formula & theory & remark & result \\
\hline
Ag$_{2}$BaSnS$_{4}$(100) with a cubic CdS(111)A overlayer & r2SCAN+rVV10 & - & work of separation 0.52 J m⁻²; shortest nearest-neighbour distance across the interface 2.10 angstrom; interface dipole -0.07 eV \\
bilayer TiTeSe & r2SCAN+rVV10 & this method failed a lab check: work of separation & work of separation 0.33 J m⁻² \\
SiGe(110) with a CdTe(110) overlayer & r2SCAN+rVV10 & - & work of separation 1.03 J m⁻²; shortest nearest-neighbour distance across the interface 2.49 angstrom; interface dipole -0.63 eV \\
Cu$_{3}$VSe$_{4}$(110) with a cubic ZnS(110) overlayer & r2SCAN+rVV10 & - & work of separation 0.76 J m⁻²; shortest nearest-neighbour distance across the interface 2.19 angstrom; interface dipole 0.27 eV \\